Co3GaAl3 [#166], indium substitutional on gallium (InGa), 1 of 4 replaced by DFT (PBEsol) → substitution energy 1.07 eV
FeCu2Co2Pt4 [Cm] by EAM (force field) → bulk modulus K 202 GPa
ordered Si0.5Sn0.5 (001) [#95], 11.9 Å thick hydrogen-passivated film by DFT (PBEsol) → film thickness t between the outermost non-hydrogen atom centers 10.62 Å, smallest separation between two non-hydrogen atoms 2.347 Å
rutile IrO2, carbon substitutional on oxygen (CO), 6.25% C doping by DFT (PBEsol) → electronic density of states near the Fermi level (within about 0.4 eV) 0.450 states/eV per atom
Sr2Ir4SnSb3 [#21], cadmium substitutional on antimony (CdSb) (5-fold site), 1 of 9 replaced by DFT (r2SCAN) → substitution energy 1.51 eV
Ba2SnTiO6 [#225] by HSE03 → calculated width of the largest electronic gap close to EF 4.109 eV, calculated HOMO-LUMO gap 4.109 eV
ScNbPd14 [#123], platinum substitutional on palladium (PtPd) (site 2 of 5), 1 of 28 replaced by PET-OMat-S (machine-learned potential) → substitution energy 0.00 eV
HfH2Se2 [#12] by mBEEF (remark: doubtful) → electron effective mass 0.56 mₑ